{"formula": "zinc-blende aluminium arsenide", "sg": "F-43m", "case": "aluminum-site vacancy complexed with silicon incorporated on the aluminum sublattice, charge -2, atom: As with 1 Si at 2.33 Å and 2 Al at 2.46 Å, 2.3 Å from the defect", "xc": "HSE06 ΔSCF on r²SCAN geometries", "remark": "such values missed their lab check; one k-point can split like atoms by about 0.3 eV", "binding-energy shift of the As 3d photoemission peak from its position in the defect-free material [eV]": -0.88}